Computed values

Task: estimate the DFT-r2SCAN result for the point defect W(Ta)^0 (12-fold site) in Ta2NbW5 (Pmm2, orthorhombic) (32-site supercell, all Δμ = 0 relative to the elemental phases).
Answer: defect formation enthalpy ΔHf -0.11 eV

Q: What does MACE-MPA-0 (machine-learned potential) give for the point defect V(Zn)^0 in ScZnSn (Pnma, orthorhombic) (24-site supercell, all Δμ = 0 relative to the elemental phases)?
A: The defect formation enthalpy ΔHf is 0.09 eV.

Task: estimate the rVV10 result for a neutral Te interstitial in HfZrTa2Te8 (P-3m1) (36-atom cell, from the pure elements) (remark: doubtful: the cells may differ in a second way, such as a distortion that only some of them made, so their differences needn't come from the stated change).
Answer: defect formation enthalpy ΔHf 1.69 eV

Q: What does DFT-r2SCAN give for a neutral Sb vacancy (4-fold site) in Sr2Pd4SnSb3 (P-4m2) (30-atom cell, from the pure elements)?
A: The defect formation enthalpy ΔHf is 1.66 eV.

Q: What does MACE-MPA-0 (machine-learned potential) give for the point defect Va(Mo)^0 (site 2 of 6) in HfVMo14 (Cmmm, orthorhombic) (32-site supercell, all Δμ = 0 relative to the elemental phases)?
A: The defect formation enthalpy ΔHf is 3.35 eV.

Q: What does DFT-r2SCAN give for the point defect V(Mg)^0 in BaMgSi (Pnma, orthorhombic) (24-site supercell, all Δμ = 0 relative to the elemental phases)?
A: The defect formation enthalpy ΔHf is 1.73 eV.

Q: What does DFT-r2SCAN give for a neutral N interstitial in HfN (P63/mmc) (36-atom cell, N-rich)?
A: The defect formation enthalpy ΔHf is 3.03 eV.

Q: What does DFT-r2SCAN give for the point defect V(La)^0 (12-fold site) in La2Ni3Ga2 (P21/m, monoclinic) (28-site supercell, all Δμ = 0 relative to the elemental phases)?
A: The defect formation enthalpy ΔHf is 2.83 eV.